First-principles data

Within HISS+SOC, tetragonal HgCu2SiSe4 [I-42m] (ε_biax = -1.5% in the (001) plane) is found to have a theoretical bandgap of 1.58 eV.
monoclinic TiZrC [C2/m] was studied in PBEsol+DMFT, where its theoretical bandgap equals 0.00 eV.
orthorhombic bismuth niobate [Cmc21] was studied in WC, where its theoretical bandgap equals 2.36 eV. Measurements on BiNbO4 (phase not stated) find a band gap of 3.5 eV.
Within HSE03, Rh2Cu3 [R-3m] is found to have a theoretical bandgap of 0.00 eV.